First-principles data

We ran r2SCAN on the (110) surface of Ruddlesden-Popper Ba2ZrO4 (space group I4/mmm) (ending in half a plane of O over Ba2ZrO2, from the bulk band edges) and found that its electron affinity is 1.81 eV.

We ran HSE06 on the Al2Ag2Te3S(110) surface (space group C2, monoclinic) (outermost layer S, subsurface Al, from the bulk band edges) and found that its electron affinity is 3.73 eV.

When the palmierite-type Sr3P2O8(10-11) surface (outermost layer half a layer of Sr, subsurface Sr and O, from the bulk band edges) is calculated with r2SCAN, the electron affinity is -1.69 eV.

We ran HSE06 on the Ni3SnP4O16(10-1) surface (space group Pm, monoclinic) (outermost layer half a layer of O, subsurface NiO, from the bulk band edges) and found that its electron affinity is 7.48 eV.

When the Cu2SrO4(001) surface (space group I41/a, tetragonal) (outermost layer half a layer of Cu, subsurface 2 O, from the bulk band edges) is calculated with r2SCAN, the electron affinity is 4.26 eV.

We ran r2SCAN+rVV10 on the ZnCd2MgTe4(110) surface (space group I-4, tetragonal) (outermost layer Te, subsurface MgCd, from the bulk band edges) and found that its electron affinity is 3.85 eV.

When the NiPS3(011) surface (space group C2/m, monoclinic) (outermost layer S, subsurface S, NiP and S, from the bulk band edges) is calculated with r2SCAN+rVV10, the electron affinity is 4.67 eV.

We ran HSE06 on the AlGa2Ag3Se6(103) surface (space group I-4, tetragonal) (outermost layer 3 Ag, subsurface 3 Se, 3 Ag, 3 Se and 3 Ga, from the bulk band edges) and found that its electron affinity is 4.21 eV.

When the (021) surface of TlCuHfS3 (space group Cmcm) (ending in S over Hf, from the bulk band edges) is calculated with HSE06, the electron affinity is 4.11 eV.

We ran HSE06 on the SrNi(CN)4·5H2O(010) surface (space group C2/m, monoclinic) (outermost layer 2 H, subsurface 2 H and 2 N, from the bulk band edges) and found that its electron affinity is 3.79 eV.

We ran HSE06 on the PtCoAgO4(001) surface (space group Imma, orthorhombic) (outermost layer half a layer of Ag, subsurface 2 O, from the bulk band edges) and found that its electron affinity is 4.07 eV.

When the Fe2B2O5(10-2) surface (space group P-1, triclinic) (outermost layer O, subsurface O and Fe2B2O, from the bulk band edges) is calculated with HSE06, the electron affinity is 1.62 eV.

We ran r2SCAN on the Al7Sr6O16F(110) surface (space group I-42d, tetragonal) (outermost layer O (out of AlO), subsurface half a layer of Al2O4, Al, O, SrO2, Al (out of AlO) and Sr, from the bulk band edges) and found that its electron affinity is 1.94 eV.

When the ScVO8Se2(011) surface (space group P21/c, monoclinic) (outermost layer half a layer of O, subsurface Se, O, O, half a layer of O and ScO, from the bulk band edges) is calculated with r2SCAN, the electron affinity is 4.65 eV.

When the T2-Al2MgC2(10-11) surface (outermost layer Al, subsurface C, from the bulk band edges) is calculated with HSE06, the electron affinity is 1.37 eV.

We ran HSE06 on the (10-10) surface of NiAs-type MgTe (space group P63/mmc) (ending in Te over 2 Mg, from the bulk band edges) and found that its electron affinity is 4.58 eV.

When the Cu2Mg2Sr3P4(10-10) surface (space group P-3m1, trigonal) (outermost layer half a layer of Sr, subsurface MgCuP2, from the bulk band edges) is calculated with HSE06 (remark: The ionisation energy lies outside the usual range, so it may be wrong), the electron affinity is 1.00 eV.

We ran r2SCAN+rVV10 on the Sr3BaS4(111) surface (space group P4/mmm, tetragonal) (outermost layer BaS, subsurface SrS, from the bulk band edges) and found that its electron affinity is 1.99 eV.

We ran HSE06 on the (010) surface of BaTe2O6 (space group Cmcm) (ending in Ba over O and 4 O, from the bulk band edges) and found that its electron affinity is 0.54 eV.

We ran r2SCAN on the Bi2Ag4O5(101) surface (space group Pnna, orthorhombic) (outermost layer BiO, subsurface O, from the bulk band edges) and found that its electron affinity is 3.01 eV.

We ran r2SCAN on the TiZnN2(101) surface (space group I-42d, tetragonal) (outermost layer half a layer of N, subsurface Zn, from the bulk band edges) and found that its electron affinity is 4.23 eV.

We ran HSE06 on the GaCu2BSe4(101) surface (space group I-4, tetragonal) (outermost layer Se, subsurface B, Se and Ga, from the bulk band edges) and found that its electron affinity is 3.69 eV.

When the TaCaO2N(100) surface (space group Pmc21, orthorhombic) (outermost layer O, subsurface Ta, from the bulk band edges) is calculated with HSE06, the electron affinity is 3.32 eV.

When the CdHgS2(110) surface (space group Pna21, orthorhombic) (outermost layer HgS, subsurface HgS, from the bulk band edges) is calculated with r2SCAN+rVV10, the electron affinity is 4.91 eV.

We ran r2SCAN on the IrKF6(01-12) surface (space group R-3, rhombohedral) (outermost layer F, subsurface F, from the bulk band edges) and found that its electron affinity is 6.80 eV.

When the MnSb2Te4(001) surface (space group C2/m, monoclinic) (outermost layer Te, subsurface Sb, from the bulk band edges) is calculated with r2SCAN+rVV10, the electron affinity is 3.85 eV.

When the Cr2C3N6(01-12) surface (space group R-3c, rhombohedral) (outermost layer N, subsurface C, from the bulk band edges) is calculated with HSE06, the electron affinity is 4.01 eV.